Simulation summary

At the r2SCAN+rVV10 level, a single Cr adatom on monolayer WSe2 shows a nearest-neighbor Se distance at the saddle point of the minimum-barrier hop of 2.69 Å, a height above the topmost atom of the clean surface at the saddle point of the lowest-barrier hop of 2.12 Å, a q$_{Bader}$(TS), lowest-barrier hop of 0.38 e and a magnitude of the adatom's Hirshfeld magnetic moment (spin only) at the easiest hop's transition state of 5.22 Bohr magnetons.